First-principles data

With PBEsol, we obtain for CsRbCaCl4 [I4mm, No. 107] (remark: without LO-TO splitting) a highest Γ-point phonon frequency of 295 cm-1.
With PET-OMat-S (machine-learned potential), we obtain for CoAg2Al2 [I4mm, No. 107] (remark: without LO-TO splitting) a highest Γ-point phonon frequency of 305 cm-1.